{"compound": "GaNbWS5", "space_group": "P1", "method": "r²SCAN+rVV10", "net magnetization [Bohr magnetons per atom]": 0.0}
{"compound": "TeSO6", "space_group": "P-1", "method": "r²SCAN+U+rVV10", "net magnetization [Bohr magnetons per atom]": 0.0}